With r2SCAN meta-GGA, we obtain for the Hf–Sr complex (HfAl–SrLa) in rhombohedral lanthanum aluminium oxide an E_bind (energy released on pairing) for (Hf_Al-Sr_La)⁰ formed from Hf_Al⁺¹ + Sr_La⁻¹ of 0.24 eV.